At the HISS level, substitutional B on the Al site (site 2 of 4) in Al4GaIn3P8 (space group P3m1) (1 out of 12) shows a calculated maximum gap around the Fermi energy of 1.921 eV and a calculated energy separation between the highest filled and lowest empty states of 1.921 eV.

According to r2SCAN, PbCdCs2 (space group Cmcm) has a V/N of 48.0 Å^3/atom.

According to HSE06, a neutral S vacancy (next to 2 Cd and 3 Pb) in Pb3CdS4 (space group Imm2) (24-atom cell) has a calculated maximum gap around the Fermi energy of 1.008 eV and a calculated energy separation between the highest filled and lowest empty states of 1.008 eV.

According to PBEsol, the (10-10) surface of Rh5Cr (space group P-62m) (film thickness 4.0 Å) has a specific surface energy of 3.00 J m-2.

At the OFR2 level, substitutional Rh on the Cu site in 2H-AlCuO2 (space group P63/mmc) (with 25% rhodium) (remark: doubtful) shows a net magnetic moment of the simulation cell (spin only) of 0.313 μB and a largest local spin magnetic moment μ_spin of 0.280 μB.

At the HSE06 level, Pd substituting for Ag (site 6 of 6) in Ag2Cu (space group P3m1) (1 in 24) shows a substitution energy of -0.60 eV.

According to r2SCAN, substitutional Mo on the Nb site (site 2 of 2) in MgGeNb2O8 (space group Cm) (1 out of 8) has a net magnetic moment of the simulation cell (spin only) of 1 μB.

At the HSEsol level, AlB3PAs3 (space group Pm) shows a calculated bandgap energy of 0.43 eV.

At the HSE06 level, substitutional Ga on the Ge site in Mg2GeO4 (space group Imma) (1 out of 4) shows a calculated maximum gap around the Fermi energy of 4.083 eV, a calculated energy separation between the highest filled and lowest empty states of 0.000 eV, a net magnetic moment of the simulation cell (spin only) of 1 μB and a largest local spin magnetic moment μ_spin of 0.297 μB. Measurements on Mg2GeO4 (spinel, Fd-3m) find an optical gap of 5.1 eV (film, spectroscopic ellipsometry).

At the LDA level, Mn substituting for Sn in Ta3Sn (space group Pm-3n) (1 in 8) shows a density of states within about 0.4 eV of the Fermi energy of 0.979 states/eV per atom.

According to r2SCAN, a neutral Al-on-Rh antisite (14-fold site) in YRh4Ga2Al (space group R-3m) (32-atom cell, from the pure elements) has a formation enthalpy of 1.41 eV.

At the HSE06 level, CoNb6Ta2 (space group Immm) shows a density of states within about 0.4 eV of the Fermi energy of 0.751 states/eV per atom and an energy of mixing ΔE_mix (reference states: Ta8Co and Nb8Co, both in space group I4/mmm) of 10.58 meV per atom.

According to r2SCAN, WCaF6 (space group Fm-3m) has a density of states within about 0.2 eV of the Fermi energy of 1.882 states/eV per atom.

According to SCAN+rVV10, A15 AuTa3 (space group Pm-3n) (remark: doubtful: the average over energy may be far from the value at the Fermi level itself, and can even change the other way) has a density of states within about 0.4 eV of the Fermi energy of 1.067 states/eV per atom.

According to r2SCAN, BiLa3O (space group R-3m) has a unit-cell edge length a of 7.177 Å and a unit-cell parameter c of 8.770 Å.

According to HSE06, Ca2Pt6Si3 (space group P31m) has a density of states within about 0.4 eV of the Fermi energy of 0.295 states/eV per atom.

At the SevenNet-l3i5 (machine-learned potential) level, TiVN2 (space group P4/mmm) shows an arithmetic mean of the Voigt and Reuss shear moduli of 84.65 GPa, a VRH-averaged elastic modulus E of 230.3 GPa, an energy of mixing ΔE_mix (reference states: TiN and VN, both in space group Fm-3m) of 29.74 meV per atom, a Poisson's ratio (Voigt–Reuss–Hill average) of 0.360, a polycrystalline longitudinal sound velocity of 8.259 km/s and a transverse sound velocity vt of the polycrystalline aggregate of 3.863 km/s.

At the r2SCAN level, the (10-10) surface of TlHf2C (space group P63/mmc) (film thickness 5.7 Å) shows a workfunction of 3.95 eV.

According to OFR2, a neutral Zr-on-Sn antisite in Sn2MnZr6 (space group P-62m) (27-atom supercell, elemental reference states) (remark: doubtful: it includes the strain energy of another functional's geometry) has a formation enthalpy of 1.83 eV.

According to PBEsol, a neutral Ca vacancy in Ca3ZnAl3Ge2 (space group P-62m) (27-atom cell, from the pure elements) has a formation enthalpy of 2.56 eV.

At the PBEsol level, a neutral Ru-on-Pt antisite in Al4PtCo2Ru (space group R-3m) (32-atom supercell, elemental reference states) (remark: doubtful) shows a formation enthalpy of 0.23 eV.

According to LDA, Al2GaInP4 (space group P2221) has a calculated maximum gap around the Fermi energy of 1.344 eV and a calculated energy separation between the highest filled and lowest empty states of 1.344 eV.

At the LDA level, Ir substituting for Rh in CaYRh4Ge4 (space group Cmmm) (1 in 12) (remark: doubtful: it includes the strain energy of another functional's geometry) shows a substitution energy of 0.31 eV.

At the MACE-MPA-0+D3(BJ) (machine-learned potential) level, substitutional S on the Se site in Cd3Se2Te (space group Imm2) (1 out of 10) shows a substitution energy of -0.17 eV.

According to SCAN, AgGaTeSe (space group I212121) (remark: doubtful: it includes the strain energy of another functional's geometry) has a formation energy per atom of -0.34 eV per atom.

At the PET-OMAD-S+D3(BJ) (machine-learned potential) level, wurtz-stannite GaCd2AgSe4 shows a formation energy per atom of -0.41 eV per atom.

According to PET-OMat-S (machine-learned potential), Ga3Ag4InSr2 (space group P-4m2) has a V/N of 23.4 Å^3/atom.

According to PBEsol, a neutral Cu interstitial in In2Al4P5Sb (space group P3m1) (36-atom cell) has a largest local spin magnetic moment μ_spin of 0.074 μB.

At the BEEF-vdW level, neutral interstitial Al in AlPtLaO6 (space group P312) (27-site supercell) shows a density of states within about 0.4 eV of the Fermi energy of 0.492 states/eV per atom.

At the r²SCAN+D3(BJ) level, neutral interstitial S in ReTa2S5Se (space group Cm) (36-site supercell) shows a maximum host-atom displacement of 1.059 Å.

According to r2SCAN, a neutral O interstitial in LaTaN2O (space group Pmc21) (40-atom cell, from the pure elements) has a formation enthalpy of -0.45 eV.

According to SCAN+rVV10, the (100) surface of Ba4As2O (space group I4mm) (film thickness 10.1 Å) has an electron affinity χ of 1.47 eV.